Computed values

RbMgFeF$_6$ in Imma
functional: r²SCAN+U
total magnetic moment per atom: 0.00 μB per atom

MnScO$_2$F in Cc
functional: BEEF-vdW
largest local moment: 3.98 μB
saturation magnetization: 0.00 T
E(lowest non-FM order) − E(FM): -69 meV per magnetic atom

FeNbMoO$_7$ in R3
functional: r²SCAN
ρ: 3.03 g/cm3
cohesive energy: 5.88 eV/atom

NaBeP in P4/nmm
functional: r²SCAN+rVV10
ρ: 2.24 g/cm3
energy above the convex hull of competing phases: 20 meV atom⁻¹
cohesive energy: 3.42 eV/atom

MnPtBe$_2$ in Fm$\bar{3}$m
functional: GGA-PBE
ρ: 10.18 g/cm3
energy above the convex hull of competing phases: 5 meV atom⁻¹
cohesive energy: 4.68 eV/atom
Fermi-level density of states: 0.60 per eV per atom

SrFeOSe in P6$_3$mc
functional: r²SCAN+rVV10
ρ: 4.90 g/cm3
energy above the convex hull of competing phases: 110 meV atom⁻¹
cohesive energy: 4.92 eV/atom

La$_2$MgAg$_2$ in P4/mbm
functional: r²SCAN
total magnetic moment per atom: 0.00 μB per atom

Zn$_2$Al in P$\bar{3}$m1
functional: r²SCAN
formation energy: 0.02 eV/atom